Simulation summary

Task: estimate the r2SCAN result for ordered Hf$_{0.25}$Zr$_{0.75}$Zn in P4/mmm.
Answer: E$_{form}$ -0.3 eV/atom

Task: estimate the r2SCAN+rVV10 result for CsAgHg2Cl6 in C2/c.
Answer: E$_{form}$ -1.1 eV/atom

Task: estimate the r2SCAN+rVV10 result for Rb3PrSm2Te6 in C2/m.
Answer: E$_{form}$ -1.7 eV/atom

Q: What does r2SCAN+rVV10 give for VNiSe$_{2}$ in P2$_{1}$/c?
A: The E$_{form}$ is -0.6 eV/atom.

Q: What does r2SCAN give for Yb3Pd4Ge4 in Immm?
A: The E$_{form}$ is -0.8 eV/atom.

Q: What does r2SCAN give for NaLiB$_{4}$O$_{7}$ (sodium lithium tetraborate) in Fdd2?
A: The E$_{form}$ is -2.6 eV/atom.

Task: estimate the r2SCAN+rVV10 result for SnTl$_{2}$S$_{2}$ in P2$_{1}$/c.
Answer: E$_{form}$ -0.4 eV/atom

Q: What does r2SCAN give for Zr5Mn in C2/m?
A: The E$_{form}$ is 0.1 eV/atom.

Q: What does r2SCAN give for Ga$_{2}$BeLa$_{2}$O$_{7}$ in P$\bar{4}$2$_{1}$m?
A: The E$_{form}$ is -2.9 eV/atom.

Task: estimate the r2SCAN+rVV10 result for KBa4Sb3O in I4/mcm.
Answer: E$_{form}$ -1.6 eV/atom

Task: estimate the r2SCAN+rVV10 result for C$_{6}$H$_{6}$KNaO$_{7}$ in P$\bar{1}$.
Answer: E$_{form}$ -1.0 eV/atom

Task: estimate the r2SCAN result for AlBaLiP$_{2}$ in C2/m.
Answer: E$_{form}$ -1.1 eV/atom

Q: What does r2SCAN+rVV10 give for Bi$_{2}$Ba$_{6}$NS in Fm$\bar{3}$m?
A: The E$_{form}$ is -1.2 eV/atom.

Task: estimate the r2SCAN result for In$_{4}$Pd$_{2}$MgLa in Amm2.
Answer: E$_{form}$ -0.6 eV/atom

Q: What does r2SCAN give for Ni$_{3}$Ca$_{2}$Si$_{2}$ in C2/m?
A: The E$_{form}$ is -0.5 eV/atom.

Task: estimate the r2SCAN+rVV10 result for Sr$_{3}$Cs$_{2}$Br$_{8}$ in C2/m.
Answer: E$_{form}$ -2.3 eV/atom

Q: What does r2SCAN+rVV10 give for BiSnSc$_{4}$Te$_{2}$ in P2/m?
A: The E$_{form}$ is -1.1 eV/atom.

Q: What does r2SCAN give for Ga$_{9}$MgY$_{2}$ in P4/mmm?
A: The E$_{form}$ is -0.4 eV/atom.

Task: estimate the r2SCAN result for NiFe$_{7}$ in I4/mmm.
Answer: E$_{form}$ 0.0 eV/atom

Q: What does r2SCAN give for ScY$_{15}$La$_{4}$ in P4/mmm?
A: The E$_{form}$ is 0.0 eV/atom.

Q: What does r2SCAN+rVV10 give for PbFCl-type calcium bromide fluoride in P4/nmm?
A: The E$_{form}$ is -3.3 eV/atom.

Task: estimate the r2SCAN+rVV10 result for BiPdIn2S6 in P21/m.
Answer: E$_{form}$ -0.5 eV/atom

Q: What does r2SCAN give for Rh$_{3}$Hf$_{2}$Mg in P4/mmm?
A: The E$_{form}$ is -0.9 eV/atom.

Task: estimate the r2SCAN result for ZnAgLa$_{2}$ in Pmm2.
Answer: E$_{form}$ -0.3 eV/atom

Q: What does r2SCAN give for Zn$_{3}$Ti$_{4}$Sc$_{2}$N$_{3}$ in C2/c?
A: The E$_{form}$ is -1.2 eV/atom.

Q: What does r2SCAN give for ZnPtY$_{2}$ in Fm$\bar{3}$m?
A: The E$_{form}$ is -0.8 eV/atom.

Q: What does r2SCAN+rVV10 give for Sr$_{2}$BaTe$_{3}$ in Immm?
A: The E$_{form}$ is -2.1 eV/atom.

Q: What does r2SCAN+U give for Ir$_{4}$NiCa$_{15}$O$_{24}$ in C2?
A: The E$_{form}$ is -2.6 eV/atom.

Task: estimate the r2SCAN+U+rVV10 result for CrSr$_{2}$Br$_{6}$ in P2$_{1}$/c.
Answer: E$_{form}$ -1.9 eV/atom

Q: What does r2SCAN give for Ga$_{3}$Ni$_{4}$Zr in R$\bar{3}$m?
A: The E$_{form}$ is -0.4 eV/atom.

Task: estimate the r2SCAN result for AlCuMn$_{2}$ in P4mm.
Answer: E$_{form}$ -0.2 eV/atom

Q: What does r2SCAN give for Pt$_{2}$YLa in Amm2?
A: The E$_{form}$ is -1.3 eV/atom.